Computed values

Calculations on an O atom (neighbours Ga at 1.96 Å (which has 4 O), In at 2.19 Å (5 O), In at 2.21 Å (5 O), In at 2.25 Å (5 O); 2.71 Å from the defect) at an O vacancy (charge +2; the missing O was bonded to 2 In, 1 Ga and 1 Zn; nearest metals Ga at 2.1 Å, In at 2.2 Å, In at 2.7 Å, Zn at 2.9 Å and Ga at 3.1 Å) in underdense amorphous InGaZnO4 of density 4.75 g/cm³ with HSE06 on r²SCAN geometries (remark: such values missed their lab check; a learned potential made the glass; includes a lasting rearrangement of the glass) yield a nuclear quadrupole coupling constant C_Q of ¹⁷O of 1.72 MHz and an asymmetry parameter of the nuclear quadrupole interaction of 0.65.